Calculated properties

With r2SCAN on r2SCAN+rVV10 geometries, we obtain for reacted GeCl4 (split into Cl2Ge (on Ge) and 2 × Cl (on Ge)) on Ge(100)-p(2×2) (clean, buckled dimers) (areal coverage of 0.78 per square nanometer) (remark: other products may be lower) a change in vacuum level on adsorption (after minus before) of 0.34 eV.
With LDA + Landauer transport, we obtain for the fcc Rh Σ3(112)[1-10] symmetric tilt GB with Mn solute (replacing Rh, 1.41 solute atoms per nm²) (remark: the same calculation in r2SCAN missed its lab check on pure metals' clean boundaries; the solute hardly binds there; the solute's site lies off the boundary plane; what a magnetic solute adds depends strongly on the functional; may not be converged) a spin-resolved specific resistance (spin up) of 0.791 fΩ m² and a spin-down channel area-specific resistance of 0.895 fΩ m².
Calculations on the reaction Ru(C6H6)(chd)* + O* → Ru(chd)* + cyclo[CH(O)CHCHCHCHCH]* on Ru(0001) precovered with 5.0 O per nm² (1.59 nm² cell, chd: 1,3-cyclohexadiene) with optB88-vdW//rev-vdW-DF2 (remark: the same calculation in rev-vdW-DF2 missed its lab check on clean surfaces' barriers; only an estimate, as no saddle converged) yield an activation energy Ea (reference: reactants adsorbed separately) of 1.13 eV.
Calculations on the reaction O-H* + AlCl3 → O-AlCl2* + HCl (first ligand exchange) on hydroxylated wurtzite ZnO(10-10), with 3.0 terminal OH, 3.0 bridging OH and 3.0 H2O per nm² (1.34 nm² cell) with RPBE//r2SCAN+rVV10 (remark: not checked against measurements; other bonds change too) yield a pre-reaction adsorption energy, negative when bound of -0.85 eV, an overall reaction energy, from separated reactants to separated products of -1.04 eV, a product-complex energy relative to the separated reactants (products adsorbed, not yet desorbed) of -0.86 eV and a product desorption energy of -0.18 eV.